Calculated properties

SevenNet-0+D3(BJ) (machine-learned potential) predicts that Bi₈Te₃ in #166 (-3% uniaxial strain along [0001], other dimensions held) has an energy relative to the unstrained cell of 4.903 meV/atom and a uniaxial stress, positive in tension of -1.632 GPa.

TM gives Mo₄W₅ in #12 (-3% biaxial strain in the (001) plane, other dimensions held) a density of states within about 0.2 eV of the Fermi level of 0.496 states/eV per atom.

HSE06 hybrid DFT predicts that MgZn5Se2Te4 in P3m1 (-1.2% biaxial strain in the (0001) plane) has a computed band gap of 1.62 eV.

DFT-LDA gives UNTe in #129 (remark: doubtful: it relaxed to a cell whose proportions differ from the given one's by over 8%) a density of states within about 0.2 eV of the Fermi level of 1.575 states/eV per atom, a spin polarisation near the Fermi level of 84.66 % and a largest spin moment on one atom of 0.828 μB.

r2SCAN meta-GGA gives VAu in P4/mmm (+3% uniaxial strain along [001]) (remark: doubtful) a density of states within about 0.2 eV of the Fermi level of 1.107 states/eV per atom and a uniaxial stress, positive in tension of 2.996 GPa.

HSE06 hybrid DFT predicts that Rb₂I₃BrF₂ in #25 has a computed band gap of 2.18 eV.

MS0 gives Ga4B3As7 in R3 (remark: doubtful: it includes the strain energy of another functional's geometry) a formation energy of -0.15 eV per atom.

r2SCAN meta-GGA gives HgZn4Te5 in R3m (+2% uniaxial strain along [0001]) a volume of 30.2 Å³ per atom.

DFT (PBEsol) predicts that ZrMnGe in #139 (+2.25% uniaxial strain along [001], other dimensions held) has a net magnetic moment of 0.61 μB per atom.

PET-OMat-S (machine-learned potential) gives Ti₂CrIr₂NiGa₂ in #115 a shear modulus (Hill average) of 59.35 GPa, a Young's modulus (Hill average) of 161.2 GPa, an elastic constant C11 of 303.6 GPa, an elastic constant C12 of 88.70 GPa, an elastic constant C13 of 173.3 GPa and an elastic constant C33 of 230.0 GPa.

HSE06+BSE gives H₂Ca₂O₃ in #164 (+0.8% uniaxial strain along [11-20]) a reflectance at 589 nm of 8.765 % and a refractive index at 589 nm of 1.841.

DFT (PBEsol) gives HgGeH₆ in #225 a formation energy of 0.33 eV per atom.

HSE06+D3(BJ) predicts that TiVSn2S8 in P-3m1 (remark: doubtful) has a computed band gap of 0.44 eV.

DFT (PBEsol) gives Sn5ZnSe3Te3 in P3m1 (on the lattice of Cd5ZnSe3Te3) a density of states within about 0.4 eV of the Fermi level of 0.371 states/eV per atom.

vdW-DF-cx predicts that C₃H₃IO₂ in #64 (at 0.5 GPa) has a mean electron effective mass of 2.01 electron masses.

r2SCAN meta-GGA predicts that ordered Sn₀.₅Ge₀.₅ in #12 (+1.6% biaxial strain in the (001) plane, other dimensions held) has a mean distance to the nearest neighbour of 2.587 Å, a shortest distance from Sn to its first shell of neighbours of 2.682 Å and a longest distance from Sn to its first shell of neighbours of 2.855 Å.